Simulation summary

## WNbS3Se [No. 156]
PBE+D3(BJ) results
length of lattice vector a: 3.258 angstrom
c-axis lattice parameter: 12.11 angstrom

## Cu3SbSe4 [I-42m], (100) surface, 5.6 Å film
r2SCAN meta-GGA results
surface energy per unit area: 0.57 J/m2

## TiHfC [No. 65], silver incorporated on the titanium sublattice, 1 in 8
r2SCAN meta-GGA results
energy of substitution: 2.98 eV

## Bi2In2Eu [No. 164], (10-10)-oriented surface, 13.9 Å film
r2SCAN meta-GGA results
calculated electronic band gap: 0.00 eV

## ordered Ba0.75Sr0.25Si2 [No. 12], germanium incorporated on the silicon sublattice (site 3 of 4), 1 in 24
GGA-PBEsol results
average DOS within approximately ±0.4 eV of the Fermi level: 0.329 states/eV per atom

## SnC [No. 186], neutral lithium interstitial, 48-atom cell, Sn-rich
r2SCAN meta-GGA results
remark: doubtful
E_form: 1.14 eV

## GaIn5P3As3 [No. 8]
PET-OMAD-S (machine-learned potential) results
average volume per atom: 25.9 Å³/atom

## MgZnCdO3 [Cm]
DFT-LDA results
direction-averaged hole mass mh (harmonic mean): 0.575 mₑ
formation energy referenced to the Cm phases of MgZn2O3 and MgCd2O3: -2.193 meV atom⁻¹

## ordered TiBr1.5Cl2.5 [No. 1]
PET-MAD-S 1.6+D3(BJ) (machine-learned potential) results
average volume per atom: 26.8 Å³/atom

## InSb, thin film exposing the (110) face, about 9 Å thick, with As for the outermost Sb
r²SCAN+rVV10 results
electron affinity (EA): 4.05 eV

## RuTeSe [No. 31], (010)-oriented surface, 12.3 Å film
GGA-PBEsol results
surface energy per unit area: 1.22 J/m2

## Zn3AgTiP4 [No. 215], carbon incorporated on the phosphorus sublattice, 1 in 16
PET-OMat-S (machine-learned potential) results
energy of substitution: 2.89 eV

## BeZnTa6Ga2 [Amm2]
WC results
remark: doubtful: it includes the strain energy of another functional's geometry
formation energy referenced to the C2/m phases of BeTa3Ga and ZnTa3Ga: -0.258 meV atom⁻¹

## NiVF [No. 160]
GGA-PBE results
average volume per atom: 11.6 Å³/atom

## TaTiCN [No. 160], sulfur incorporated on the nitrogen sublattice, 1 in 7
GGA-PBE results
average DOS within approximately ±0.4 eV of the Fermi level: 0.342 states/eV per atom

## K4ZnP2 [R-3m], (11-20) surface, 11.3 Å film
GGA-PBE results
avg. NN distance rNN: 2.785 angstrom
slab thickness between the outermost nuclei: 8.641 angstrom
shortest interatomic distance d_min: 2.219 angstrom

## Na3SbS4 [No. 217], (001)-oriented surface, 10.7 Å film
r2SCAN meta-GGA results
surface energy per unit area: 0.28 J/m2

## Ga4In2As5N [No. 8]
PBE+D3 results
formation energy: -0.19 eV/atom

## layered hexagonal AlN, (0001)-oriented surface, 10.4 Å film
HSE06@PBE results
electron affinity (EA): 1.75 eV
measured: AlN (P63mc): electron affinity 1.9 eV

## Si2CGe [No. 31], (100)-oriented surface, 8.5 Å film
GGA-PBEsol results
surface energy per unit area: 1.19 J/m2

## PtRbCsCl6 [No. 216]
MACE-MPA-0 (machine-learned potential) results
modulus of rigidity (Hill average): 5.93 GPa
Hill-averaged Young's modulus: 14.68 GPa
max. Γ phonon freq. (computed cell): 320.8 cm⁻¹
formation energy referenced to the Fm-3m phases of Rb2PtCl6 and Cs2PtCl6: 2.220 meV atom⁻¹
polycrystalline Poisson's ratio ν (Hill average): 0.238
longitudinal wave velocity of the polycrystalline aggregate: 2.205 km s⁻¹

## orthorhombic CoTe2 [Pnnm], Ni substituting for Co, 12.5% Ni
GGA-PBE results
remark: doubtful
net μ_spin per cell: 0.014 μ_B

## CaKCO3F [No. 187], (11-20)-oriented surface, 12.9 Å film
r²SCAN+D3(BJ)-ATM results
electron affinity (EA): 1.33 eV

## VN [No. 194]
PET-MAD-S 1.6 (machine-learned potential) results
formation energy: -1.31 eV/atom
measured: VN (Fm-3m): formation enthalpy -217.1 kJ/mol (298.15 K)